According to HSE06 hybrid DFT, the O-Ca pair (O<sub>N</sub>–Ca<sub>Al</sub>) in AlN (charge +1, spin 1/2, about C1 symmetry, nucleus: O with 3 Al at 1.87 to 1.89 Å and 1 Ca at 2.20 Å, part of the defect, 3.75 Å from the atom with the most spin) has an isotropic hyperfine parameter a for ¹⁷O of 0.24 MHz, a ¹⁷O anisotropic hfi parameter (A∥ − a)/2 of -0.18 MHz, an oxygen-17 quadrupole coupling constant (QCC) of 3.17 MHz, a quadrupole asymmetry parameter of 0.02 and a net spin within the atom's Voronoi cell of 0.001 electrons.
According to r2SCAN+rVV10, vacancy-compensated Hf-doped Zn<sub>0.67</sub>Mg<sub>0.33</sub>O in the layered hexagonal phase, kept flat, with 4.17% Hf and 4.17% vacancies per cation site (σ = 0, single SQS configuration, Zn<sub>28</sub>Mg<sub>16</sub>Hf<sub>2</sub>O<sub>48</sub>) (remark: not checked against measurements) has a unit-cell edge length a of 3.448 Å and a c-axis lattice parameter of 4.368 Å.